Calculations on Mg3 Mo1 O6 in R3 with Boltzmann equation in r²SCAN yield a share of the lattice thermal conductivity that is tunnelling between modes at 600 K by the Boltzmann equation in r2SCAN of 23.52 %, a ratio of the best direction's lattice thermal conductivity to the worst's at 600 K by the Boltzmann equation in r2SCAN of 1.13, a lattice thermal conductivity in its worst direction at 600 K by the Boltzmann equation in r2SCAN of 3.15 W/(m K), a mean width of the phonons, as a share of their frequency, at 600 K by the Boltzmann equation in r2SCAN of 4.67 % and a mean lattice thermal conductivity in r2SCAN at 600 K of 3.43 W/(m K).